[r²SCAN+rVV10] IrVO4 [Cc, No. 9]: formation energy per atom = -1.82 eV/atom
[r²SCAN+U] Li2FeF4 [P41]: mass density = 3.28 g/cm^3, energy relative to competing phases = 29 meV/atom